Simulation summary

| crystal | space group | method | mean atomic volume [Å³ per atom] |
|---|---|---|---|
| Ba2SrInO | P4/mmm, no. 123 | r²SCAN+rVV10 | 31.1 |